Ag2Cl4Zn (Fd-3m); PBEsol, quasi-harmonic to first order; PBEsol coefficient of linear thermal expansion (CLTE) at room temperature, averaged over the three axes: 13.6 ppm/K; mean linear CTE (300–1000 K, PBEsol): 14.3 ppm/K; Grüneisen γ (PBEsol, 300 K): 1.12